[HSE] Y3RhAgPdGa3 [P-6], -0.75% uniaxial strain along [11-20]: volume = 19.9 Å³ per atom
[r²SCAN] Pd3Co2 [Cmmm]: volume = 13.5 Å³ per atom
[rev-vdW-DF2] Ga2InB3N6 [P-62m] (remark: doubtful: it relaxed to a cell whose proportions differ from the given one's by over 8%): volume = 13.5 Å³ per atom
[r²SCAN] tetragonal As2 In5 N3 [I4/mmm], under 6 GPa pressure: volume = 16.6 Å³ per atom
[MS-PBEl] tetragonal Al1 Ba2 O1 Sr1 [P4/mmm]: volume = 31.8 Å³ per atom
[GGA-PBEsol] hexagonal As1 Au1 Sr1 [P-6m2]: volume = 24.3 Å³ per atom
[r²SCAN] tetragonal Al5 Ni4 Ru1 [P4/mmm], ε_[001] = +1.5%, uniaxial: volume = 12.1 Å³ per atom
[r²SCAN] rhombohedral Be1 Cd6 S3 Te4 [R3m], under 2 GPa pressure: volume = 28.0 Å³ per atom
[r²SCAN] RbAlSe2O8 [P-3m1], at 16 GPa: volume = 12.3 Å³ per atom
[PET-OMat-S+D3(BJ) (machine-learned potential)] tetragonal Ag1 In2 Na1 Te4 [I-4]: volume = 35.4 Å³ per atom
[HISS] tetragonal Ni1 Ti2 Zn5 [I4/mmm]: volume = 14.1 Å³ per atom
[PET-OMat-S (machine-learned potential)] tetragonal Mg1 Na2 Se4 Si1 [I-42m]: volume = 28.2 Å³ per atom
[MACE-MPA-0 (machine-learned potential)] Fe5RhPt2 [I4/mmm], -1% biaxial strain in the (001) plane: volume = 13.4 Å³ per atom
[SevenNet-l3i5 (machine-learned potential)] trigonal Cr2 Mo4 Ta3 [P-3m1]: volume = 15.8 Å³ per atom
[GGA-PBEsol] orthorhombic As1 Ca1 Cu4 Sb1 [Cmmm], under 12 GPa pressure: volume = 14.8 Å³ per atom
[r²SCAN] tetragonal Ba4 O10 Zr3 [I4/mmm], under 4 GPa pressure: volume = 15.3 Å³ per atom